{"formula": "amorphous HfO2 with 6.7 OH per nm², carrying the product of O-H* + MoO2Br2 → O-MoO2Br* + HBr", "case": "reaction MoO2Br* + H2 → MoHO2* + HBr, 1.19 nm² cell, gas at 10 Pa", "xc": "transition-state theory on optB88-vdW//r²SCAN+rVV10", "remark": "not checked against measurements; one patch of a glass that a learned potential made", "Arrhenius activation energy of the surface reaction starting from the adsorbed state at 250 °C [eV]": 1.14, "decadic logarithm of the rate coefficient in s⁻¹ for reaction out of the adsorbed state at 250 °C": -0.8, "common logarithm of the rate coefficient for the reverse process (per second) at 250 °C": 11.6, "kB T² d ln k_des/dT for the gaseous product at 250 °C [eV]": 0.41, "log10 of the desorption rate constant of the gaseous product in s⁻¹ at 250 °C": 11.3, "base-10 logarithm of the reactive sticking coefficient, 250 °C": -13.8}